Computed values

tetragonal Ba₂CuAgN [P4/mmm] by optB88-vdW => volume 24.8 Å³/atom
tetragonal Mg₄LaCd [P4/mmm] by OFR2 => computed band gap 0.00 eV
cubic Nb₃Au [Pm3̄n], (111) in-plane biaxial strain of +1.5% by HISS (remark: without LO-TO splitting) => top optical phonon 270 cm-1
trigonal AsSeCl [P3m1] by rVV10 => lowest optical phonon at the zone centre (negative if imaginary) 99.89 cm⁻¹
monoclinic AgMgCuSe₂ [P2/c] by DFT (r2SCAN) => mean distance from the Ag site to its 6 nearest neighbours 2.853 Å
rhombohedral Cd₃ZnS₃Te [R3m] by vdW-DF (remark: without LO-TO splitting) => top optical phonon 261 cm-1
orthorhombic Pb₄SnS₃TeSe [Imm2] by TASK (remark: doubtful: the cells may differ in a second way, such as a distortion that only some of them made, so their differences needn't come from the stated change) => computed band gap 1.14 eV
cubic Hg₄TeS₃ [P4̄3m] by DFT-LDA (remark: doubtful: it includes the strain energy of another functional's geometry) => energy of formation -0.23 eV/atom